Calculated properties

interstitial hydrogen in amorphous indium gallium zinc oxide (In:Ga:Zn = 4:1:1); HSE06 (relaxed in HSE06) (remark: a learned potential made the glass; probably too shallow; leaves out levels buried in the valence band); standard deviation across sites of the occupied Kohn–Sham hydrogen level, in the -1 charge state 0.12 eV
interstitial H in amorphous In-Ga-Zn oxide (In:Ga:Zn = 1:1:2); HISS (remark: a learned potential made the glass; leaves out levels buried in the valence band); standard deviation across sites of the occupied Kohn–Sham hydrogen level, in the -1 charge state 0.26 eV
interstitial hydrogen in amorphous indium gallium zinc oxide (In:Ga:Zn = 3:1:2); HSE06 (relaxed in HSE06) (remark: a learned potential made the glass; probably too shallow; leaves out levels buried in the valence band); standard deviation across sites of the occupied Kohn–Sham hydrogen level, in the -1 charge state 0.20 eV
hydrogen interstitial (H_i) in amorphous In-Ga oxide with In:Ga = 1:5; DD-PBE0 (remark: a learned potential made the glass; leaves out levels buried in the valence band); standard deviation across sites of the occupied Kohn–Sham hydrogen level, in the -1 charge state 0.22 eV
hydrogen interstitial (H_i) in amorphous In-Ga oxide with In:Ga = 3:1; HISS (remark: a learned potential made the glass; leaves out levels buried in the valence band; some of its traps are shallow in r2SCAN, and may ionise in a larger cell); standard deviation across sites of the occupied Kohn–Sham hydrogen level, in the -1 charge state 0.29 eV
interstitial H in amorphous In-Ga-Zn oxide (In:Ga:Zn = 3:1:1); DD-PBE0 (remark: a learned potential made the glass; leaves out levels buried in the valence band); standard deviation across sites of the occupied Kohn–Sham hydrogen level, in the -1 charge state 0.18 eV
interstitial H in amorphous In-Zn oxide (In:Zn = 1:5); HSE06 (remark: a learned potential made the glass; probably too shallow; leaves out levels buried in the valence band); standard deviation across sites of the occupied Kohn–Sham hydrogen level, in the -1 charge state 0.21 eV
hydrogen interstitial (H_i) in amorphous In-Ga oxide with In:Ga = 1:2; r2SCAN (remark: a learned potential made the glass; probably too shallow; leaves out levels buried in the valence band); standard deviation across sites of the occupied Kohn–Sham hydrogen level, in the -1 charge state 0.15 eV
interstitial hydrogen in amorphous indium gallium zinc oxide (In:Ga:Zn = 2:3:1); DD-PBE0 (remark: a learned potential made the glass; leaves out levels buried in the valence band); standard deviation across sites of the occupied Kohn–Sham hydrogen level, in the -1 charge state 0.23 eV
interstitial hydrogen in amorphous indium gallium zinc oxide (In:Ga:Zn = 2:1:3); DD-PBE0 (remark: a learned potential made the glass; leaves out levels buried in the valence band); standard deviation across sites of the occupied Kohn–Sham hydrogen level, in the -1 charge state 0.21 eV
interstitial H in amorphous In-Ga-Zn oxide (In:Ga:Zn = 1:1:4); HSE06 (remark: a learned potential made the glass; probably too shallow; leaves out levels buried in the valence band); standard deviation across sites of the occupied Kohn–Sham hydrogen level, in the -1 charge state 0.20 eV
interstitial hydrogen in amorphous indium gallium zinc oxide (In:Ga:Zn = 2:1:1); DD-PBE0 (remark: a learned potential made the glass; leaves out levels buried in the valence band); standard deviation across sites of the occupied Kohn–Sham hydrogen level, in the -1 charge state 0.23 eV
hydrogen interstitial (H_i) in amorphous Ga-Zn oxide with Ga:Zn = 1:5; HSE06 (relaxed in HSE06) (remark: a learned potential made the glass; probably too shallow; leaves out levels buried in the valence band); standard deviation across sites of the occupied Kohn–Sham hydrogen level, in the -1 charge state 0.21 eV
interstitial hydrogen in amorphous indium gallium zinc oxide (In:Ga:Zn = 5:1:3); HISS (remark: a learned potential made the glass; leaves out levels buried in the valence band); standard deviation across sites of the occupied Kohn–Sham hydrogen level, in the -1 charge state 0.25 eV
interstitial hydrogen in amorphous indium gallium zinc oxide (In:Ga:Zn = 1:2:1); HSE06 (relaxed in HSE06) (remark: a learned potential made the glass; probably too shallow; leaves out levels buried in the valence band); standard deviation across sites of the occupied Kohn–Sham hydrogen level, in the -1 charge state 0.17 eV
hydrogen interstitial (H_i) in amorphous In-Zn oxide with In:Zn = 2:1; HISS (remark: a learned potential made the glass; leaves out levels buried in the valence band; some of its traps are shallow in r2SCAN, and may ionise in a larger cell); standard deviation across sites of the occupied Kohn–Sham hydrogen level, in the -1 charge state 0.28 eV
hydrogen interstitial (H_i) in amorphous Ga-Zn oxide with Ga:Zn = 5:1; HSE06 (relaxed in HSE06) (remark: a learned potential made the glass; probably too shallow; leaves out levels buried in the valence band); standard deviation across sites of the occupied Kohn–Sham hydrogen level, in the -1 charge state 0.19 eV